Simulation summary

compound; system; theory; remark; result
CH3C(CH)CH2 adsorbed on Si-terminated Mo3Si(110); -; rev-vdW-DF2; this method missed its lab check; formation energy (against CH4(g) and H2(g)) 3.07 eV
a-SiO2 slab with 4.1 surface OH per nm²; "reaction [C8H17O3P]H* + RuO4 → [C8H17O3P]ORuO2(OH)* at a full inhibitor layer of octylphosphonic acid (bound by OctPO3H2 + OH* → PC8H18O3* + H2O; 4.1 per nm²), less one molecule per cell,, 1.45 nm² of surface per supercell"; r2SCAN+rVV10; "not checked against measurements; one patch of a glass that a learned potential made; the reference layer relaxed to a lower form; the slab has a lower form"; reaction energy (from the separated reactants to the adsorbed products) -1.13 eV